PET-OMAD-S (machine-learned potential) predicts that tetragonal Ga₃SbAs₂ in No. 119 has a V/N of 25 Å3/atom.
r2SCAN meta-GGA gives CsHg2GaTe4 in I222 a theoretical density of 5.771 g/cm³, an average nearest-neighbor distance of 2.812 Å, a unit-cell parameter a of 7.215 Å, a b-axis lattice constant of 9.110 Å, a lattice parameter c of 9.756 Å and an average nearest-neighbor distance at the 4-coordinate Ga site of 2.643 Å.
PET-OMat-S (machine-learned potential) gives cubic AgCr₄MnSe₈ in No. 216 (under biaxial strain of -2.4% in the (001) plane, other dimensions fixed) a strain-induced change in total energy of 12.11 meV/atom and an average in-plane stress (tensile positive) of -3.912 GPa.
DFT (PBEsol) gives niobium gallium carbide MAX phase a ΔHf of -0.6 eV per atom.